{"formula": "tetragonal (P42/nmc) HfO2 with Ti on 6.25% of the cation sites", "case": "clamped to the polar phase's (001) plane at -3% biaxial strain, in its own lowest orientation, one quasi-random Hf30Ti2O64 cell", "xc": "r2SCAN+rVV10", "remark": "the tetragonal cell is distorted, and is tetragonal only on average", "effective coordination number of Ti": 4.8, "mean bond length of Ti [Å]": 1.896, "effective coordination number of Hf": 6.4, "mean bond length of Hf [Å]": 2.102, "effective coordination number of O": 3.1, "mean bond length of O [Å]": 2.088}
{"formula": "RP-structured Sr5Ti4O13", "case": "(001) film at +0.5% biaxial strain, space group Ccc2", "xc": "r2SCAN+rVV10", "remark": "not checked against measurements; its symmetry isn't settled", "effective coordination number of Ti": 6, "largest displacement of Ti from its ideal site [Å]": 0.06, "largest displacement of O from its ideal site [Å]": 0.06}
{"formula": "titanium-doped Hf0.5Zr0.5O2 in the polar Pca2_1 phase, Ti on 6.25% of cation sites", "case": "in-plane cell vectors of the polar phase's (001) plane scaled by -2% biaxial strain, own orientation of lowest energy, one special quasi-random Hf15Zr15Ti2O64 cell", "xc": "r2SCAN+rVV10", "effective coordination number of Ti": 5.8, "mean bond length of Ti [Å]": 2.010, "effective coordination number of Hf": 6.7, "mean bond length of Hf [Å]": 2.129, "effective coordination number of Zr": 6.7, "mean bond length of Zr [Å]": 2.142}
{"formula": "polar orthorhombic (Pca21) HfO2 with Ti on 9.38% of the cation sites", "case": "stress-free, one quasi-random Hf29Ti3O64 cell", "xc": "r2SCAN+rVV10", "effective coordination number of Ti": 5.8, "mean bond length of Ti [Å]": 2.006, "effective coordination number of Hf": 6.7, "mean bond length of Hf [Å]": 2.127, "effective coordination number of O": 3.4, "mean bond length of O [Å]": 2.113}
{"formula": "titanium-doped ZrO2 in the polar Pca2_1 phase, Ti on 12.5% of cation sites", "case": "(111) film, +2% biaxial strain, one Zr28Ti4O64 SQS", "xc": "r2SCAN+rVV10", "remark": "the polar phase is strongly distorted", "effective coordination number of Ti": 5.4, "mean bond length of Ti [Å]": 1.966, "effective coordination number of Zr": 6.3, "mean bond length of Zr [Å]": 2.135, "effective coordination number of O": 3.1, "mean bond length of O [Å]": 2.109}
{"formula": "tetragonal (P42/nmc) ZrO2 with Ti on 6.25% of the cation sites", "case": "clamped to the polar phase's (111) plane at +3% biaxial strain, in its own lowest orientation, one quasi-random Zr30Ti2O64 cell", "xc": "r2SCAN+rVV10", "remark": "the tetragonal cell is distorted, and is tetragonal only on average", "effective coordination number of Ti": 5.0, "mean bond length of Ti [Å]": 1.937, "effective coordination number of Zr": 6.2, "mean bond length of Zr [Å]": 2.137, "effective coordination number of O": 3.1, "mean bond length of O [Å]": 2.121}
{"formula": "8-formula-unit anatase TiO2 supercell with 3 Zr substituted for Ti", "case": "one SQS realization, zero-stress geometry, s.g. P2", "xc": "r2SCAN+rVV10", "remark": "not checked against measurements", "effective coordination number of Ti": 5.8, "largest displacement of Ti from its ideal site [Å]": 0.09, "largest displacement of O from its ideal site [Å]": 0.14}
{"formula": "perovskite-phase SrTiO3 with 2 nitrogen substituted for oxygen and 1 oxygen vacancy for every 8 formula units", "case": "lowest-energy configuration found, zero stress, space group Pm", "xc": "r2SCAN+rVV10", "remark": "not checked against measurements", "effective coordination number of Ti": 5.6, "largest displacement of Ti from its ideal site [Å]": 0.17, "largest displacement of O from its ideal site [Å]": 0.33, "largest displacement of N from its ideal site [Å]": 0.18}
{"formula": "rutile TiO2 with 2 Al for Ti and 1 O vacancy in 8 formula units", "case": "lowest arrangement found, (100) film at +1% biaxial strain, space group P1", "xc": "r2SCAN+rVV10", "remark": "not checked against measurements", "effective coordination number of Ti": 5.4, "largest displacement of Ti from its ideal site [Å]": 0.44, "largest displacement of O from its ideal site [Å]": 0.28}
{"formula": "Ti-doped tetragonal ZrO2 (P42/nmc) with 9.38% of the cation sites substituted", "case": "fully relaxed Zr29Ti3O64 supercell, one special quasi-random structure", "xc": "r2SCAN+rVV10", "effective coordination number of Ti": 4.3, "mean bond length of Ti [Å]": 1.885, "effective coordination number of Zr": 6.5, "mean bond length of Zr [Å]": 2.145, "effective coordination number of O": 3.1, "mean bond length of O [Å]": 2.113}
{"formula": "TiO2:Al (rutile, 2 Al_Ti + 1 V_O in 8 f.u.)", "case": "pseudomorphic (110) film on IrO2, lowest-energy arrangement identified, monoclinic Cm", "xc": "r2SCAN+rVV10", "remark": "not checked against measurements", "effective coordination number of Ti": 4.8, "largest displacement of Ti from its ideal site [Å]": 0.43, "largest displacement of O from its ideal site [Å]": 0.29}
{"formula": "RP-structured Ca3Ti2O7", "case": "(001) film at +2% biaxial strain, space group Cmc21", "xc": "r2SCAN+rVV10", "remark": "not checked against measurements", "effective coordination number of Ti": 5.7, "largest displacement of Ti from its ideal site [Å]": 0.16, "largest displacement of O from its ideal site [Å]": 0.46}
{"formula": "TiO2:Al (rutile, 2 Al_Ti + 1 V_O in 16 f.u.)", "case": "(100) epilayer commensurately strained on RuO2, most stable atomic arrangement identified, sp. gr. P1", "xc": "r2SCAN+rVV10", "remark": "not checked against measurements; the rutile cell can't hold a distortion that may lower it", "effective coordination number of Ti": 5.2, "largest displacement of Ti from its ideal site [Å]": 0.45, "largest displacement of O from its ideal site [Å]": 0.20}
{"formula": "TiO2:Mg (rutile, 1 Mg_Ti + 1 V_O in 8 f.u.)", "case": "(110) epilayer commensurately strained on RuO2, most stable atomic arrangement identified, sp. gr. P1", "xc": "r2SCAN+rVV10", "remark": "not checked against measurements; for one orientation of the dopants", "effective coordination number of Ti": 5.3, "largest displacement of Ti from its ideal site [Å]": 0.40, "largest displacement of O from its ideal site [Å]": 0.20}
{"formula": "perovskite BaTiO3 with 1 Y_Ti and 1 Nb_Ti substitutions in 8 formula units", "case": "space group Cm, lowest-energy configuration sampled, fully relaxed at zero pressure", "xc": "r2SCAN+rVV10", "remark": "not checked against measurements", "effective coordination number of Ti": 4.6, "largest displacement of Ti from its ideal site [Å]": 0.27, "mean bond length of Nb [Å]": 1.975, "shortest bond of Nb [Å]": 1.916, "effective coordination number of Nb": 5.6, "largest displacement of Nb from its ideal site [Å]": 0.14}